Simulation summary

We ran r²SCAN+D3(BJ) on Li₂HSbS₄ (#1) (remark: doubtful: it includes the strain energy of another functional's geometry) and found that its enthalpy of formation is -0.73 eV/atom.
We ran PET-MAD-S 1.6 (machine-learned potential) on Ta4B3P (R-3m) and found that its enthalpy of formation is -0.74 eV/atom.